Calculated properties

When Mo6AlGe (space group Pm-3) is calculated with r2SCAN meta-GGA, the nearest neighbours (Mo–Mo) is 2.47 Å, the nearest neighbours (Mo–Al) is 2.76 Å and the nearest neighbours (Mo–Ge) is 2.76 Å.

When PtZnAl (space group Cmcm) is calculated with r2SCAN meta-GGA, the interband ε2 (0.5 eV) is 54, the interband ε2 (0.75 eV) is 30, the interband ε2 (1 eV) is 17, the interband ε2 (1.25 eV) is 12, the interband ε2 (1.5 eV) is 7.5 and the interband ε2 (2 eV) is 5.6.

When CsNaFe2Br8 (space group P-1) is calculated with r2SCAN+U+rVV10, the formation energy is -1.08 eV per atom.

When KSrCuF6 (space group P312) is calculated with r2SCAN meta-GGA, the nearest neighbours (Cu–F) is 1.91 Å, the nearest neighbours (Sr–F) is 2.46 Å and the nearest neighbours (K–F) is 2.51 Å.

We ran r2SCAN+U on ZnNiF₅ (space group P2₁/c) and found that its electron effective mass is 3.20 electron masses.

When Co₂ZrGa (space group P6₃/mmc) is calculated with r2SCAN meta-GGA, the electrons per atom (filled shells, Co 3d) is 7.8, the band centre from the Fermi level (filled shells, Co 3d) is -2.15 eV, the electrons per atom (filled shells, Zr 4d) is 3.1, the band centre from the Fermi level (filled shells, Zr 4d) is -2.25 eV, the electrons per atom (filled shells, Ga 4s) is 1.2 and the band centre from the Fermi level (filled shells, Ga 4s) is -7.02 eV.

When YbFeNiGe₂ (space group I-4m2) is calculated with r2SCAN meta-GGA, the volume is 16.3 Å³ per atom.

When Sr₄TlSb₃O (space group I4/mcm) is calculated with r2SCAN+rVV10, the field gradient Vzz (Sr) is -6.54 ×10²¹ V/m², the field gradient's asymmetry (Sr) is 0.44, the quadrupole coupling size (Sr) is 48.3 MHz, the highest NQR line (Sr) is 7.92 MHz, the field gradient Vzz (Tl) is 22.5 ×10²¹ V/m² and the field gradient's asymmetry (Tl) is 0.00.